Simulation summary

Within r2SCAN+rVV10, Cmcm InVO4(010) on top of C2/c Y2GeO5(20-1) is found to have a W_sep of 1.25 J/m², a shortest interatomic distance across the interface of 1.81 Å and an interfacial dipole energy of 1.02 eV. Within r2SCAN+rVV10, P63/mmc Ti2GaN(10-10) on top of P4/mcc NbTe4(110) is found to have a W_sep of 0.923 J/m², a shortest interatomic distance across the interface of 2.65 Å and a work function difference (Ti2GaN minus NbTe4) of -0.0436 eV.